| Compound | Space group | Case | Method | Remark | Result |
|---|---|---|---|---|---|
| loss of one H atom from adsorbed CH$_{3}$C(C)CHC(C)CH$_{3}$ to the Ru(0001) surface, leaving CH$_{3}$C(C)CHC(C)CH$_{2}$* and H*, at an oxygen precoverage of 3.9 atoms per nm² | - | surface cell area 1.02 nm² | harmonic transition-state theory on rev-vdW-DF2 | this method missed its lab check on clean surfaces' barriers; the layer rearranges into a higher form than its reference, and a lower one may exist | lg(k$_{fwd}$/s⁻¹) at 200 °C 2.7; lg(k$_{fwd}$/s⁻¹) at 300 °C 4.5; lg(k$_{fwd}$/s⁻¹) at 400 °C 5.7; log10 of the site-normalized backward rate constant in s⁻¹ at unit coverages, 300 °C 8.4 |
| cubic InSb | F-43m, No. 216 | Tl on In's site at the intrinsic stacking fault on (111), q = 0 | r2SCAN (VASP) | - | thallium Bader net charge at the nearest site to the fault plane 0.2 e; closest thallium–antimony contact at the position nearest the plane of the fault 2.883 Å; off-center displacement of Tl at the site closest to the fault plane 0.01 Å; thallium Bader net charge away from the fault (bulk-like site) 0.2 e; minimum Tl–Sb distance far from the fault plane 2.879 Å; off-site shift Δr(Tl) at a site remote from the fault 0.01 Å |
| methylated amorphous SiO2 (a model of SiOCH), with 2.8 Si-CH3 and 1.4 OH per nm² | - | reaction O-H* + SiH3(NSi2H6) → O-SiH2(NSi2H6)* + H2, 1.45 nm² cell, gas at 10 Pa | transition-state theory on rev-vdW-DF2//r2SCAN+rVV10 | this method missed its lab check on sticking probabilities; one patch of a glass that a learned potential made; the slab may have a lower form; with estimated vibrations | log₁₀ of the net reaction rate per surface site (s⁻¹) at 150 °C, side reactions ignored -11.2; log₁₀ of the net reaction rate per surface site (s⁻¹) at 250 °C, side reactions ignored -9.4; log₁₀ of the net reaction rate per surface site (s⁻¹) at 350 °C, side reactions ignored -8.0; log₁₀ of the net reaction rate per surface site (s⁻¹) at 450 °C, side reactions ignored -7.1 |
| slab model of the orthorhombic Pca21 Hf$_{0.5}$Zr$_{0.5}$O$_{2}$ (101) surface (free-standing, 8 cation layers) | - | polarization along the c axis, alternating Hf/Zr layers, OH⁻ added to the positive side and H⁺ to the negative side, 1 of each per 37 Å² surface cell | r2SCAN+rVV10 | not checked against measurements | average Bader charge per cation in cation layer 7 from the P+ surface 2.67 e; average Bader charge per cation in cation layer 8 from the P+ surface 2.60 e |